## α-Al2O3 in R-3c, no. 167, C_Al–Ge_Al complex, charge -1, spin 1/2, about C3 symmetry, nucleus: Al with 6 O at 1.89 to 1.94 Å, 2.95 Å from the atom with the most spin
HSE06 results
remark: this charge is never the stable one
²⁷Al quadrupolar coupling constant: 0.88 MHz
quadrupolar asymmetry parameter η_Q: 0.00
local spin population from Voronoi analysis: 0.012 electrons
s-orbital spin population in the atom's PAW sphere: -0.001 electrons
integrated p spin density inside the atomic PAW sphere: -0.001 electrons
integrated d spin density inside the atomic PAW sphere: 0.001 electrons

## Cu adatom at a close-packed Pt(100) step
transition-state theory on r2SCAN+rVV10 results
remark: this method missed its lab check on barriers; the program warned about an electronic state
intralayer hop rate per path on the terrace, 25 °C: 0.052 s⁻¹
intralayer hop rate per path on the terrace, 100 °C: 32 s⁻¹
intralayer hop rate per path on the terrace, 250 °C: 48000 s⁻¹
intralayer hop rate per path on the terrace, 400 °C: 2.8e+06 s⁻¹

## Mo3Si in Pm-3n, dissolved Cu, rich limits set by the pure elements or spontaneous vacancies, ignoring other compounds
PBEsol on r2SCAN geometries results
remark: not checked against measurements
equilibrium interstitial diffusion activation energy Q in the Mo-rich limit, measured from its lowest-energy site: 6.14 eV
equilibrium interstitial diffusion activation energy Q in the Si-rich limit, measured from its lowest-energy site: 4.80 eV

## alpha-quartz SiO2 in P3221, S on O's site next to interstitial Na, charge 0, spin 1/2, about C1 symmetry, nucleus: O with 2 Si at 1.59 to 1.70 Å and 1 Na at 2.17 Å, 1.7 Å from the atom with the most spin
HSE06 results
¹⁷O principal hyperfine coupling constant (smallest in magnitude): -27.3 MHz
intermediate-magnitude principal value of the ¹⁷O hyperfine tensor: -27.6 MHz
oxygen-17 hyperfine interaction tensor eigenvalue farthest from zero: -34.1 MHz
core contribution to the ¹⁷O Fermi contact term: 1.00 MHz

## gas-phase proton-transfer reaction W(CH3O)Cl4 + CH3OH → W(CH3O)2Cl3 + HCl
PW6B95-D3(BJ)//ωB97X-D3(BJ) results
remark: the same calculation in ωB97M-V missed its lab check on activation energies; strong spin-orbit coupling is left out
ΔH‡ (298 K, doublet path, vs. separated reactants): -17.9 kJ mol⁻¹

## amorphous oxide with a metal composition of In:Ga:Zn = 2:3:1, O atom (bonded to 3 Ga; 2.76 Å from the defect) at interstitial H (charge +1; as a hydroxyl; nearest metals Ga at 2.4 Å, Ga at 2.6 Å, In at 2.7 Å, Ga at 2.8 Å and Ga at 3.0 Å)
r²SCAN results
remark: such values missed their lab check; a learned potential made the glass
electric quadrupole coupling constant C_Q of the O-17 nucleus: 4.82 MHz
η_Q: 0.56

## a 3-atom Pt cluster on bare wurtzite ZnO(10-10), lowest form found, unreacted with the surface
r2SCAN+rVV10 results
remark: this method missed its lab check; the intact adatom is only metastable; rests on an intact structure that is metastable against reacting with the surface; the flat form isn't level
average adatom–adatom binding energy per atom of the cluster, isolated-adatom reference (positive = attractive): 1.08 eV
E_(N−1) + E_1 − E_N (adsorbed clusters and isolated adatom): 2.00 eV

## monoclinic HfO2 in P21/c, Sn on Hf's site next to Sn on Hf's site, charge -1, spin 1/2, about C1 symmetry, nucleus: O with 3 Hf at 2.14 to 2.19 Å and 1 Sn at 2.30 Å, 2.3 Å from the atom with the most spin
r2SCAN on HSE06 geometries results
remark: this charge is never the stable one
¹⁷O nuclear quadrupole coupling e²Qq/h: -0.98 MHz
local spin population from Voronoi analysis: 0.098 electrons

## amorphous In-Zn mixed oxide with a molar In-to-Zn ratio of 5:1, In atom (bonded to 5 O at 2.05 to 2.47 Å), defect-free, quenched sample 7
LAK on r2SCAN geometries results
remark: such values missed their lab check, which had only other elements; a learned potential made the glass
¹¹⁵In NMR quadrupolar coupling parameter C_Q: 255 MHz

## 2H-WSe2, O_Se–P_Se complex, 2H polytype, at the measured lattice, charge -1, C3v symmetry
GGA-PBEsol results
interatomic distance d_O–W from the defect O, averaged over 3 adjacent W atoms: 2.068 angstrom
interatomic distance d_P–W from the defect P, averaged over 3 adjacent W atoms: 2.444 angstrom

## an intermediate of the gas-phase ligand exchange HfCl4 + Ga(CH3)3 → Hf(CH3)Cl3 + Ga(CH3)2Cl, singlet, with both the old and the new bonds, off the path
PW6B95-D3(BJ)//ωB97X-D3(BJ) results
remark: not checked against measurements
H − H(separated reactants) at 298 K: -44.5 kJ mol⁻¹

## amorphous La2Si2O7, one Kr atom, at one cell's lowest site, centred 2.25 Å from the nearest atom of the undisturbed glass, closest contact Kr to O 2.88 Å
r2SCAN on r2SCAN+rVV10 geometries results
remark: not checked against measurements; a learned potential made the glass; bonds of the glass change
solution energy E_sol (gas-phase reference, negative = bound): 0.97 eV

## wurtzite AlN in P63mc, interstitial Au, charge +1, no free-carrier scattering, averaged over directions
HSE06 (partly with r2SCAN force constants) + T-matrix and Boltzmann transport results
remark: the same calculation in r2SCAN missed its lab check on dopants that give free carriers; the defect's scattering is probably a little low; rough, as an atom is too loosely held to be harmonic
concentration of defects at which the phonon thermal conductivity at 300 K falls by 10%: 1.7e+18 cm⁻³
concentration of defects at which the phonon thermal conductivity at 300 K falls by 50%: 2.6e+19 cm⁻³

## reaction SiCH3* → CH3* + Si* on Mo/Si-terminated tetragonal MoSi2(110)
RPBE//rev-vdW-DF2 results
activation energy from the adsorbed reactant: 1.28 eV

## rhombohedral LaAlO3 in R-3c, N on O's site next to N on O's site, charge +2, C1 symmetry
PBEsol at r2SCAN's lattice results
N-N bond distance at the defect site: 1.285 angstrom

## bixbyite In2O3 in Ia-3, no. 206, W_In–O_i complex, charge +3, C1 symmetry, atom: the defect's O, with 1 O, 1 W and 1 In as neighbours
r²SCAN results
single-atom spring constant k_max along the stiffest direction with all other atoms clamped: 29.7 eV/Å²
middle eigenvalue of the on-site force-constant matrix with all other atoms held fixed: 15.4 eV/Å²
on-site IFC (softest axis, other atoms fixed): 5.49 eV/Å²